Calculated properties

r2SCAN meta-GGA gives In1 Pd1 Sr1 Zn2 (Imm2) a resistivity at 300 K of 22.8 μΩ cm.
DFT-LDA gives Al1 Ga2 In1 Sb4 (P3m1) an elastic constant C44 of 23.30 GPa, a Poisson's ratio (Hill average) of 0.270, a Vickers hardness (empirical estimate) of 4.267 GPa, a longitudinal speed of sound in a polycrystal of 4.065 km/s, a transverse speed of sound in a polycrystal of 2.282 km/s and an elastic Debye temperature of 245.0 K.